DFT results

With r2SCAN+rVV10, we obtain for a surface Hf atom (bonded to 5 O, and to C of the adsorbate; 1.8 Å below the adsorbate-free surface's top heavy atom) beside intact adsorbed CH2 on monoclinic HfO2(-111) hydroxylated to 2.3 bridged and 2.3 terminal OH groups/nm² (coverage 0.76 per nm²) (remark: at best metastable, as a reacted form is lower; a bond of the surface opens) a shortest Hf–O bond length of 2.03 Å, a maximum Hf–O bond length of 2.25 Å and a Hf(surface)-C(adsorbate) bond distance of 2.26 Å.